ScRuGa (Cmcm) | r2SCAN meta-GGA (remark: doubtful) | λe-ph 0.426 | 300 K electron mean free path 14.71 nm
NbZrW (Imma), lattice fixed to that of NbVW | r2SCAN meta-GGA | λe-ph 0.492 | 300 K electron mean free path 4.199 nm
NbV2N (C2/m) | r2SCAN meta-GGA | λe-ph 0.361 | 300 K electron mean free path 5.861 nm
Zr4InB2Se (P-6m2) | GGA-PBEsol (remark: doubtful) | λe-ph 0.595